Calculations on ZrPtSi (space group Pnma, #62) with r2SCAN meta-GGA yield an E$_f$ of -1.24 eV per atom. Calculations on Fe$_2$Rh$_5$Ge (space group Pbam, #55) with r2SCAN meta-GGA yield an E$_f$ of -0.30 eV per atom. Calculations on Ca$_5$Co$_3$Si$_4$O$_{16}$ (space group P$\bar{1}$, #2) with r2SCAN+U yield an E$_f$ of -2.93 eV per atom. Calculations on SrPtIn (space group Pnma) with r2SCAN+rVV10 yield an E$_f$ of -0.87 eV per atom. Calculations on ZnAl$_2$SnN$_4$ (space group I$\bar{4}$2m, #121) with r2SCAN meta-GGA yield an E$_f$ of -0.83 eV per atom. Calculations on HoPdSn (space group Pnma, #62) with r2SCAN meta-GGA yield an E$_f$ of -0.98 eV per atom. With r2SCAN+rVV10, we obtain for K2MnS2 (space group Ibam) an E$_f$ of -1.35 eV per atom. Calculations on Sr3In2P4 (space group Pnnm) with r2SCAN+rVV10 yield an E$_f$ of -1.02 eV per atom. Calculations on NdNi2Al3 (space group P6/mmm) with r2SCAN meta-GGA yield an E$_f$ of -0.62 eV per atom. With r2SCAN+rVV10, we obtain for KAgZrS$_3$ (space group Cmcm, #63) an E$_f$ of -1.35 eV per atom. With r2SCAN meta-GGA, we obtain for Sc$_2$ZnGe$_2$ (space group P4/mbm, #127) an E$_f$ of -0.72 eV per atom. With DFT-LDA, we obtain for Hf$_2$ZrN$_2$ (space group R$\bar{3}$m, #166) an E$_f$ of -1.75 eV per atom. With r2SCAN meta-GGA, we obtain for VNi$_4$Pt$_4$ (space group I4/mmm, #139) an E$_f$ of -0.28 eV per atom. With r2SCAN meta-GGA, we obtain for Cs$_2$Te$_5$ (space group C2/m, #12) an E$_f$ of -0.69 eV per atom. Calculations on Mo2RuB2 (space group P4/mbm) with r2SCAN meta-GGA yield an E$_f$ of -0.33 eV per atom. With r2SCAN meta-GGA, we obtain for La$_{24}$ThTi$_{11}$O$_{60}$ (space group Pm, #6) an E$_f$ of -3.68 eV per atom. With r2SCAN+rVV10, we obtain for LaAuBi2 (space group P4/nmm) an E$_f$ of -0.73 eV per atom. With r2SCAN meta-GGA, we obtain for sulvanite-type Cu$_3$TaSe$_4$ an E$_f$ of -0.60 eV per atom. With r2SCAN+U+rVV10, we obtain for Sr$_2$Mn$_2$O$_5$ (space group Pbam, #55) an E$_f$ of -2.63 eV per atom. With r2SCAN+U, we obtain for FeCrO3 (space group R-3) an E$_f$ of -2.03 eV per atom. Calculations on TlNb$_6$Te$_8$ (space group P$\bar{3}$, #147) with r2SCAN+rVV10 yield an E$_f$ of -0.54 eV per atom. Calculations on La$_{16}$Pd$_{15}$GeSb$_{32}$ (space group I$\bar{4}$2m, #121) with r2SCAN+rVV10 yield an E$_f$ of -0.97 eV per atom. With r2SCAN+rVV10, we obtain for Mg$_4$Al (space group Immm, #71) an E$_f$ of 0.03 eV per atom. Calculations on L10-ordered MnGa with r2SCAN meta-GGA yield an E$_f$ of -0.24 eV per atom.